[PBEsol on HSE06 geometries] zirconium silicate [I41/amd], Y-on-Zr substitution (Y_Zr), charge +1, spin 1, about C1 symmetry, nucleus: Y with 8 O at 2.20 to 2.61 Å, part of the defect, 2.61 Å from the atom with the most spin: local spin population from Voronoi analysis = 0.003 electrons
[HSE06] monoclinic hafnium oxide, complex formed by a F-on-O substitution and a Ca-on-Hf substitution (F_O–Ca_Hf), charge 0, spin 1/2, on the O site with 3 Hf at a mean 2.08 Å, about C1 symmetry, nucleus: Hf with 7 O at 1.98 to 2.30 Å, 2.12 Å from the atom with the most spin (remark: this charge is never the stable one): local spin population from Voronoi analysis = -0.012 electrons, PAW-sphere s spin population of the atom = -0.001 electrons, d-orbital spin population in the atom's PAW sphere = -0.012 electrons
[r2SCAN on HSE06 geometries] gallium arsenide, Ta interstitial (Ta_i), charge +2, spin 3/2, about Td symmetry, nucleus: Ga with 4 As at 2.44 to 2.48 Å, 4.72 Å from the atom with the most spin, mean of 12 alike: local spin population from Voronoi analysis = 0.009 electrons
[PBEsol on HSE06 geometries] 4H-silicon carbide [P63mc], Rh interstitial (Rh_i), 4H polytype, charge 0, spin 1/2, about C1 symmetry, nucleus: Si with 4 C at 1.78 to 1.89 Å, 5.3 Å from the atom with the most spin: local spin population from Voronoi analysis = 0.011 electrons
[r2SCAN on HSE06 geometries] cubic yttrium oxide, complex formed by an O vacancy and an Al-on-Y substitution (V_O–Al_Y), charge -1, spin 1/2, on the Y site with 6 O at a mean 2.28 Å, about C1 symmetry, nucleus: Y with 5 O at 2.18 to 2.34 Å, 4.12 Å from the atom with the most spin: local spin population from Voronoi analysis = 0.201 electrons
[HSE06] beta-gallium oxide, complex formed by a Be-on-Ga substitution and a Be-on-Ga substitution (Be_Ga–Be_Ga), charge -1, spin 1/2, on the Ga site with 4 O at a mean 1.84 Å and the Ga site with 4 O at a mean 1.84 Å, about Cs symmetry, nucleus: Ga with 6 O at 1.92 to 2.12 Å, 2.12 Å from the atom with the most spin: local spin population from Voronoi analysis = -0.007 electrons, PAW-sphere s spin population of the atom = -0.003 electrons, p-orbital spin population in the atom's PAW sphere = -0.006 electrons
[r2SCAN on HSE06 geometries] HfZrO4 [Pc], La on Hf's site next to interstitial H, polar orthorhombic phase, Hf and Zr in alternate (001) planes, charge -1, spin 1/2, about C1 symmetry, nucleus: La with 8 O at 2.23 to 2.96 Å and 1 H at 2.46 Å, part of the defect, 3.43 Å from the atom with the most spin (remark: this charge is never the stable one): local spin population from Voronoi analysis = 0.042 electrons
[DD-PBE0 on HSE06 geometries] silicon, complex formed by the Cr interstitial and a substitutional Zn impurity (Cr_i–Zn_Si), charge 0, spin 2, about Cs symmetry, nucleus: Si with 4 Si at 2.33 to 2.36 Å, 4.88 Å from the atom with the most spin: local spin population from Voronoi analysis = 0.027 electrons
[DD-PBE0 on HSE06 geometries] magnesium oxide, Cd-on-Mg substitution (Cd_Mg), charge +1, spin 1/2, about D2h symmetry, nucleus: Cd with 6 O at 2.14 to 2.22 Å, part of the defect, 2.14 Å from the atom with the most spin: local spin population from Voronoi analysis = 0.124 electrons
[r2SCAN on HSE06 geometries] monoclinic ZrO2 [P21/c], S on O's site, charge -1, spin 1/2, on the O site with 3 Zr at a mean 2.09 Å, about C1 symmetry, nucleus: Zr with 7 O at 2.03 to 2.32 Å, 4.0 Å from the atom with the most spin: local spin population from Voronoi analysis = 0.032 electrons
[PBEsol on HSE06 geometries] theta-alumina, complex formed by a Si-on-Al substitution and a Hf-on-Al substitution (Si_Al–Hf_Al), charge +1, spin 1/2, on the Al site with 4 O at a mean 1.77 Å and the Al site with 6 O at a mean 1.93 Å, about Cs symmetry, nucleus: Al with 6 O at 1.84 to 2.01 Å, 4.38 Å from the atom with the most spin (remark: this charge is never the stable one): local spin population from Voronoi analysis = 0.009 electrons
[PBEsol on HSE06 geometries] rutile tin dioxide, In-on-Sn substitution (In_Sn), charge +1, spin 1, about C2v symmetry, nucleus: Sn with 6 O at 2.00 to 2.17 Å, 2.17 Å from the atom with the most spin, mean of 2 alike (remark: not a gapped ground state in this method): local spin population from Voronoi analysis = -0.006 electrons
[HSE06] hexagonal lanthanum oxide, Sc-on-La substitution (Sc_La), charge -1, spin 1/2, about Cs symmetry, nucleus: La with 7 O at 2.33 to 2.77 Å, 6.73 Å from the atom with the most spin, mean of 2 alike (remark: the cell is far too small for this state): local spin population from Voronoi analysis = 0.004 electrons, d-orbital spin population in the atom's PAW sphere = 0.002 electrons, f component of the site's PAW-sphere spin magnetisation = 0.001 electrons
[DD-PBE0 on HSE06 geometries] aluminum nitride, complex formed by a N vacancy and a Ga-on-Al substitution (V_N–Ga_Al), charge +2, spin 1/2, about Cs symmetry, nucleus: Al with 4 N at 1.87 to 1.91 Å, 3.02 Å from the atom with the most spin, mean of 2 alike: local spin population from Voronoi analysis = 0.004 electrons
[r2SCAN on HSE06 geometries] zinc-blende GaP [F-43m], W on Ga's site, charge +1, spin 1, about Td symmetry, nucleus: W with 4 P at 2.36 Å, part of the defect and with the most spin: local spin population from Voronoi analysis = 1.407 electrons
[DD-PBE0 on HSE06 geometries] diamond-cubic Ge [Fd-3m], vacancy of Ge next to interstitial F, at the measured lattice, charge 0, spin 1/2, about Cs symmetry, nucleus: Ge with 4 Ge at 2.44 to 2.46 Å, 4.03 Å from the atom with the most spin, mean of 2 alike (remark: sensitive to the k-mesh): local spin population from Voronoi analysis = 0.033 electrons